DFT results

We ran PET-MAD-S 1.6 (machine-learned potential) on Ba3Lu2O7 in I4/mmm, #139 (at 12 GPa) and found that its lowest zone-center optical phonon frequency (negative if imaginary) is 61.55 cm-1.